First-principles data

Ba2PbTiO6 (Fm-3m) was studied in GGA-PBE, where its effective mass of electrons equals 0.37 m_0.
MgZnZr2O6 (Cm) was studied in GGA-PBEsol (remark: doubtful), where its effective mass of electrons equals 0.86 m_0.
HfSi3O8 (C2/m, No. 12) was studied in rSCAN, where its effective mass of electrons equals 0.97 m_0.
Within SCAN, Pb2HfTiO6 (P4mm, No. 99) (under biaxial strain of -2% in the (001) plane) (remark: doubtful) is found to have an effective mass of electrons of 1.06 m_0.
Within PBE+D3(BJ), InGaS2 (P-6m2) (+2% biaxial strain in the (0001) plane, other dimensions held) is found to have an effective mass of electrons of 0.15 m_0.
Pb2Cd3S4Se (Imm2, No. 44) (under biaxial strain of +1.5% in the (001) plane) was studied in rev-vdW-DF2 (remark: doubtful), where its effective mass of electrons equals 0.31 m_0.
CaPbSn2O6 (Pmm2, No. 25) was studied in r²SCAN, where its effective mass of electrons equals 0.28 m_0.
Within LDA, KLaTi2O6 (P4/mmm, No. 123) is found to have an effective mass of electrons of 0.58 m_0.
Within LDA, CuAlI3Br (Cm, No. 8) (at a pressure of 1.5 GPa) is found to have an effective mass of electrons of 0.50 m_0.
Within vdW-DF, Pb2Zn2Se3Te (Pm, No. 6) is found to have an effective mass of electrons of 0.16 m_0.
Within GGA-PBE, YIn2Al2N5 (Cm, No. 8) (uniaxial strain ∥ [010]: +1%) is found to have an effective mass of electrons of 0.22 m_0.
Within GGA-PBE, K6NbAsSe8 (R3, No. 146) is found to have an effective mass of electrons of 0.63 m_0.